Calculated properties

Formula  Symmetry  System  Method  Remark  Result
TaS<sub>2</sub>  -  substitutional Bi on the Ta site (Bi<sub>Ta</sub>) in a sheet, 1 in 12  r2SCAN meta-GGA  -  density of states within about 0.4 eV of the Fermi level 0.403 states/eV per atom
Ti<sub>3</sub>N<sub>2</sub>  R-3c  substitutional C on the N site (C<sub>N</sub>), 12.5% C  DFT (PBEsol)  -  density of states within about 0.4 eV of the Fermi level 0.541 states/eV per atom
CoNi3Si8  Pmmm  neutral Ni vacancy (site 1 of 2), 24-atom cell  r2SCAN meta-GGA  -  density of states within about 0.4 eV of the Fermi level 0.213 states/eV per atom
CaPdPb  P-62m  neutral Pd vacancy (next to 3 Ca and 6 Pb), 27-atom cell  DFT (PBEsol)  -  density of states within about 0.4 eV of the Fermi level 0.487 states/eV per atom
PtPdSi<sub>2</sub>  Pmc2<sub>1</sub>  substitutional Zn on the Pt site (Zn<sub>Pt</sub>), 25% Zn  SCAN  -  density of states within about 0.4 eV of the Fermi level 0.275 states/eV per atom
A15 Nb<sub>3</sub>Al  -  -  r2SCAN meta-GGA  -  density of states within about 0.4 eV of the Fermi level 1.204 states/eV per atom
Cs<sub>2</sub>CuF<sub>6</sub>  Fm-3m  -  PBE+U  doubtful: the average over energy may be far from the value at the Fermi level itself, and can even change the other way  density of states within about 0.4 eV of the Fermi level 0.461 states/eV per atom; spin polarisation near the Fermi level 59.89 %
CoNiAl<sub>2</sub>  P4/mmm  neutral H in an interstitial position (H<sub>i</sub>), 32-atom cell  DFT (PBE)  -  density of states within about 0.4 eV of the Fermi level 0.477 states/eV per atom; spin polarisation near the Fermi level 4.36 %; largest spin moment on one atom 0.584 μB
LaCd<sub>4</sub>  Fmmm  -  WC  -  density of states within about 0.4 eV of the Fermi level 0.675 states/eV per atom
V2TaMoSi4  Pmm2  Zr substituting for V (next to 6 Si, 4 Ta and 2 V), 12.5% Zr  DFT (PBEsol)  -  density of states within about 0.4 eV of the Fermi level 0.619 states/eV per atom
ordered Sn<sub>0.4</sub>Si<sub>0.6</sub>  Cm  -  DFT (PBEsol)  -  density of states within about 0.4 eV of the Fermi level 0.147 states/eV per atom
Ba<sub>2</sub>TiNbO<sub>6</sub>  P4/mmm  -  r2SCAN meta-GGA  -  density of states within about 0.4 eV of the Fermi level 0.217 states/eV per atom
Ge3C  P-6m2  neutral Ge vacancy (site 3 of 3), 32-atom cell  LAK  -  density of states within about 0.4 eV of the Fermi level 0.180 states/eV per atom
MoHf<sub>2</sub>C<sub>3</sub>  P6<sub>3</sub>mc  -  DFT-LDA  doubtful: the average over energy may be far from the value at the Fermi level itself, and can even change the other way  density of states within about 0.4 eV of the Fermi level 0.657 states/eV per atom
Ti2TaWCo8  P3m1  -  DFT-LDA  -  density of states within about 0.4 eV of the Fermi level 1.498 states/eV per atom; spin polarisation near the Fermi level -6.24 %; largest spin moment on one atom 0.724 μB
ordered Sn<sub>0.5</sub>Ge<sub>0.5</sub>  Imm2  substitutional As on the Ge site (As<sub>Ge</sub>) (site 2 of 5), 20% As  r2SCAN meta-GGA  -  density of states within about 0.4 eV of the Fermi level 0.259 states/eV per atom